DFT results

formula	space group	functional	remark	conduction-band effective mass [m_0]
Br6 Li2 Sb1 Tl1	R-3, no. 148	optB88-vdW	doubtful	0.66
Li2 S1 Sc2 Se4 Zn1	Cm, no. 8	DFT-PBEsol	-	1.92
GaSbO4	P21/c	mTASK	-	0.28
Pb3 S3 Se1 Sn1	Cm, no. 8	r²SCAN+rVV10	doubtful: the gap is so narrow that the bands may be inverted	0.13
Ag1 Cu1 Sc2 Se4	Cm, no. 8	DFT-PBEsol	-	0.77
ordered Hf0.5Ti0.5Se1.5S0.5	C2, no. 5	HISS	doubtful	0.54
Br1 Cl1 F8 Li2	P-4, no. 81	DFT-PBEsol	-	3.53
Al1 O6 Sc1 Zn3	R3m, no. 160	DFT (LDA)	-	0.33